Calculated properties

trigonal S1 Zn1 [#156] / r2SCAN (remark: signs depend on the cell's orientation) / piezo coefficient d15: 2.6 pC/N / piezo coefficient d22: -0.4 pC/N / piezo coefficient d31: 0.9 pC/N / piezo coefficient d33: -1.6 pC/N
orthorhombic Ba1 Cu1 Te3 Y1 [#63], p-type conduction / r2SCAN + spin-orbit coupling (remark: The undoped crystal's own electrons and holes change the coefficient by 10 μV/K or more up to 10¹⁸ per cm³ at 600 K and up to 10¹⁹ at 900 K, and the second set's often at heavier doping and lower temperature too. Those values hang on the gap, and on giving electrons and holes the same relaxation time. r2SCAN usually makes a gap too narrow. HSE06 gives these bands a gap of 0.90 eV) / maximum PF/τ at 300 K with a Seebeck coefficient of at least 100 μV/K in magnitude: 3.4 ×10¹⁰ W/(m K² s)
LaCoSeO6 [P312] / r2SCAN+U / energy above hull (E_hull): 38 meV per atom / crystal density: 5.70 g/cc
TlCuZrS3 [Cmcm], at 300 K / r2SCAN / upper cut-off frequency enclosing 50% of the integrated spectral thermal conductivity κ(ω): 97 cm^-1 / upper cut-off frequency enclosing 90% of the integrated spectral thermal conductivity κ(ω): 185 cm^-1
cubic Al1 Fe1 Ir1 Zr1 [#216] / r2SCAN / pressure coefficient of the highest-frequency mode: 2.6 cm-1/GPa / −∂ln ν/∂ln V for the topmost phonon mode: 1.84 / minimum mode Grüneisen parameter for frequencies at or above 50 cm-1: 1.68 / bulk modulus (K): 206 GPa
monoclinic F1 K1 O2 Se1 [#11], mobile electrons / r2SCAN + spin-orbit coupling / peak relaxation-time-normalized power factor at 300 K: 22 ×10¹⁰ W/(m K² s) / peak relaxation-time-normalized power factor at 600 K: 54 ×10¹⁰ W/(m K² s) / peak relaxation-time-normalized power factor at 900 K: 73 ×10¹⁰ W/(m K² s)
hexagonal Pr2O3, absolute temperature 600 K / r2SCAN / a-axis κph within one 100 nm crystallite: 2.2 W/(m K) / phonon thermal conductivity in the b direction inside one 100 nm grain: 2.2 W/(m K) / grain-interior phonon thermal conductivity parallel to c at 100 nm grain size: 2.0 W/(m K)
monoclinic Ba3 N7 P3 [#13], mobile electrons / r2SCAN + spin-orbit coupling / thermopower S with 1e+18 carriers/cm³ at 600 K: -720 μV/K / thermopower S with 1e+19 carriers/cm³ at 600 K: -522 μV/K / thermopower S with 1e+20 carriers/cm³ at 600 K: -324 μV/K / thermopower S with 1e+21 carriers/cm³ at 600 K: -130 μV/K
bazirite (BaZrSi3O9), absolute temperature 300 K / r2SCAN / a-axis phonon thermal conductivity κph: 2.2 W/(m K) / b-axis lattice thermal conductivity: 2.2 W/(m K) / lattice thermal conductivity along [001]: 3.4 W/(m K)
cubic BaSnO3 [#221], p-type conduction / HSE06 + spin-orbit coupling / thermopower S with 1e+18 carriers/cm³ at 600 K: 812 μV/K / thermopower S with 1e+19 carriers/cm³ at 600 K: 614 μV/K / thermopower S with 1e+20 carriers/cm³ at 600 K: 416 μV/K / thermopower S with 1e+21 carriers/cm³ at 600 K: 223 μV/K
monoclinic Cl1 Nd3 O8 Si2 [#15], absolute temperature 600 K / r2SCAN / a-axis κph within one 100 nm crystallite: 0.99 W/(m K) / phonon thermal conductivity in the b direction inside one 100 nm grain: 0.97 W/(m K) / grain-interior phonon thermal conductivity parallel to c at 100 nm grain size: 1.3 W/(m K)
cubic ordered Sr0.75Ca0.25O [#221] / r2SCAN / √⟨u²⟩ per Cartesian component for Sr at 0 K: 0.038 Å / √⟨u²⟩ per Cartesian component for Ca at 0 K: 0.053 Å / √⟨u²⟩ per Cartesian component for O at 0 K: 0.064 Å
TaMoC [P4/nmm] / PBEsol + spin-orbit coupling / Drude plasma frequency: 5.9 eV / root-mean-square Fermi velocity: 0.51 ×10⁶ m/s / Allen–Dynes logarithmically averaged phonon energy: 21 meV / coupling-weighted RMS phonon energy: 34 meV / EPC constant λ × second moment of the phonon energy ⟨ω²⟩: 1000 meV² / λ-weighted median phonon energy: 18 meV
monoclinic C3 Ho2 Mo2 [#12] / r2SCAN / phonon cutoff energy: 93 meV
α-Si3N4 / r2SCAN / largest longitudinal piezoelectric stress constant: 0.16 C m⁻² / largest longitudinal piezoelectric modulus d: 0.4 pC/N / maximum shear piezoelectric coefficient d: 0.5 pC/N / magnitude of the hydrostatic piezoelectric coefficient dh: 0.2 pC/N / effective g33 along the optimum direction: 5.6 mV m/N / highest electromechanical coupling constant K² (thickness mode): 0.1 %
trigonal C1 F2 Sc2 [#164] / r2SCAN+rVV10 / first moment of the normalized scandium partial phonon density of states: 264 cm^-1 / first moment of the normalized carbon partial phonon density of states: 542 cm^-1 / first moment of the normalized fluorine partial phonon density of states: 292 cm^-1